Simulation summary

rearranged form of amorphous SiO2 with OH, then modified (added HCl: 4.1 per nm²), recoil ejection of SiCl2 from the surface, kick along the outward normal to the group SiCl2 as a whole, which has 2 Si-O bonds to the surface and whose Si lies 2.29 Å below the highest atom, 1.45 nm² cell at 0 K, one trajectory after a recoil of 24.4 eV, the departing fragment being the kicked atoms with any ligands that hung on them, less any that have broken away / r2SCAN molecular dynamics (remark: a learned potential made the glass) / sum of the atomic-sphere magnetic moments of the departing fragment at 7.84 fs 0.00 μB / sum of the atomic-sphere magnetic moments of the departing fragment at 15.82 fs 0.00 μB / sum of the atomic-sphere magnetic moments of the departing fragment at 25.54 fs 0.00 μB / sum of the atomic-sphere magnetic moments of the departing fragment at 35.95 fs 0.00 μB / sum of the atomic-sphere magnetic moments of the departing fragment at 47.95 fs 0.10 μB / sum of the atomic-sphere magnetic moments of the departing fragment at 61.45 fs 1.30 μB
CoCl2 adsorbed on Si-terminated CoSi2(111) precovered with 6.3 I per nm², slab cell with a surface area of 1.12 nm² / r2SCAN+rVV10//rev-vdW-DF2 (remark: the same calculation in rev-vdW-DF2 missed its lab check on clean surfaces; the layer rearranges into a lower form than its reference) / energy of adsorption (negative = exothermic) -2.16 eV / change in adsorbate binding energy from the clean surface (positive = weakened, negative = strengthened) 0.83 eV
amorphous InGaZnO4 (cooled at 270 K/ps), O atom (neighbours Zn at 1.89 Å (which has 4 O), Zn at 1.90 Å (4 O), Zn at 1.99 Å (4 O), Zn at 2.10 Å (5 O)), defect-free, quenched sample 6, 1 eV broadening, energy scale calibrated to ZnO's measured peak / LAK with a full core hole on r2SCAN geometries (remark: not checked against measurements; a learned potential made the glass) / O K-edge σ_abs at peak 1 of 3 0.69 Mb / peak absorption cross section at the oxygen K edge (2nd peak out of 3) 1.05 Mb / O K-edge XAS peak height (absolute cross section, 3rd of 3 peaks) 0.50 Mb
Al (Fm-3m), W-N pair (W on Al's site and interstitial N), 108-site supercell / RPBE on rescaled r2SCAN geometries (remark: not checked against measurements; the interaction reaches far, so further shells and periodic images may matter; may not be converged with the k-mesh) / maximum binding energy among the configurations examined (attraction positive) 0.097 eV
gas-phase dissociative electron attachment e⁻ + CrCp(OH) → CrCp + OH⁻ / CCSD(T)//ωB97X-D3(BJ) (remark: not checked against measurements) / thermochemical reaction threshold ΔE(0 K) 2.92 eV
Ge-I, substitutional Mg (Mg_Ge), defect charge -2, -43m point symmetry, lattice constant taken from experiment / r2SCAN (remark: the cell may be too small) / average Mg–Ge bond length (4 bonds of the defect Mg, 64-site supercell, single k-point) 2.485 Å / net spin magnetic moment 0 μB
reaction cyclo[CCHCHCHCHCH]* → cyclo[CCCHCHCHCH]* + H* on Ru/Si-terminated CsCl-type RuSi(110) precovered with 12.3 Si per nm², slab cell with a surface area of 0.97 nm² / harmonic transition-state theory on optB88-vdW//rev-vdW-DF2 (remark: the same calculation in rev-vdW-DF2 missed its lab check on clean surfaces' barriers; the barrier may be too high, as the path starts above the reactants' lowest state; the surface itself rearranges) / 300 °C reverse rate constant per site at unit coverages, log10(k/s⁻¹) 1.6
amorphous InGaZnO_x (In/Ga/Zn molar ratio 1/3/6), Zn atom (bonded to 4 O at 1.88 to 2.10 Å), pristine structure from quench run 6 / HSE06 on r2SCAN geometries (remark: such values missed their lab check; a learned potential made the glass) / C_Q(⁶⁷Zn) -26.4 MHz
SiGe (F-43m) with Be on 6.25% of the Si sites (1.5×10²¹ cm⁻³), ordered alloy, periodic array of neutral dopants, at the undoped r2SCAN lattice, no spin-orbit coupling / r2SCAN (remark: not checked against measurements) / rigid-band EV − EF of the undoped host at the same hole density 0.673 eV / rigid-band density of states at the Fermi level of the undoped host at the same hole concentration 7.8e+21 per eV per cm³
the reaction MoCp(CO)2(NO)* → Mo(cyclo[CCHCHCHCH])(CO)2(NO)* + H* on Mo(321) / harmonic transition-state theory on RPBE//rev-vdW-DF2 (remark: an adsorbate's ring lies on the surface, and has nearly left its metal; it probably has a faster way to split) / 300 °C reverse rate constant per site at unit coverages, log10(k/s⁻¹) -2.7
atomic I adsorbate on the Si termination of Mo3Si(110) after preadsorption of Cl to an areal density of 8.9 atoms/nm², slab cell with a surface area of 1.35 nm² / rev-vdW-DF2 (remark: this method missed its lab check on clean surfaces; the layer rearranges into a higher form than its reference, and a lower one may exist) / energy of adsorption (negative = exothermic) -1.16 eV / change in adsorbate binding energy from the clean surface (positive = weakened, negative = strengthened) 1.40 eV
P on C's site with added H near the interface of SiO2 on the polar faces of 4H-SiC, 3.8 Å into the 4H-SiC from interface 1, the Si face, (0001), of 4H-SiC against SiO2 / HSE06 (remark: one site in one model; a metastable level; the passivant doesn't stay bonded at the defect; this method missed its lab check) / +2/+1 trap level above the valence band edge of 4H-SiC 1.86 eV / +1/0 trap level above the valence band edge of 4H-SiC 0.83 eV
Cl at the coincidence interface of Cu(111) with N-terminated wurtzite AlN(000-1), one solute atom per 0.72 nm², matched at 13:9 surface cells, rotated by 13.9°, AlN strained by -2.2% and -2.2% / PBEsol (remark: the same calculation in r2SCAN missed its lab check; an idealized interface, with no sites tried inside the AlN; the cell's two interfaces act on each other across the thin layer; it's nearly two separate defects in one place; may depend strongly on the coverage; the conductor would break within itself first; the fracture surfaces are metastable; includes a transfer of charge that parted faces wouldn't have) / Rice-Wang embrittlement energy per solute atom, signed negative for embrittlers and positive for cohesion enhancers, solute ending up on the AlN fracture surface -1.57 eV
the reaction 2 MoOCl4(g) + 2/3 Si3H8(g) → MoSi2(s) + MoO2Cl2(g) + 3 Cl2(g) + 8/3 H2(g) / r2SCAN+rVV10//rev-vdW-DF2 (remark: this method missed its lab check, putting depositions too far uphill) / electronic energy change of the reaction, ΔE 4.86 eV / reaction free energy ΔG(T = 200 °C, pi = 1 bar for each gas) 2.57 eV / reaction free energy ΔG(T = 300 °C, pi = 1 bar for each gas) 2.14 eV / reaction free energy ΔG(T = 400 °C, pi = 1 bar for each gas) 1.70 eV
interstitial B at the coincidence interface of Pnma NiSi(010) with Ta-terminated WC-type TaN(0001), one impurity atom per 1.42 nm², near-coincidence match of 5:19 surface cells, in-plane rotation 7.4°, misfit accommodated by straining TaN 3.5% and -3% / r2SCAN (remark: not checked against measurements; an idealized interface, with no sites tried inside the TaN; the host has moments that may be an artifact; the conductor would break within itself first) / energy to move a solute from an interstitial site in bulk NiSi to the NiSi fracture surface (negative if bound) -2.30 eV
reaction SiH3N(CH3)2* → N(CH3)2* + SiH3* on Si-terminated tetragonal WSi2(112) precovered with 14.5 F per nm², slab cell with a surface area of 1.24 nm² / harmonic transition-state theory on r2SCAN+rVV10//rev-vdW-DF2 (remark: the same calculation in rev-vdW-DF2 missed its lab check on clean surfaces' barriers; the layer has a lower arrangement that the search missed; the barrier may be too high, as the path starts above the reactants' lowest state; the surface itself rearranges; the layer rearranges into a higher form than its reference, and a lower one may exist; may include a further rebuilding of the surface; may be too fast, as any rise to the separated fragments isn't counted) / log10 of the reactive uptake coefficient at 300 °C, excluding site blocking by the layer -20.7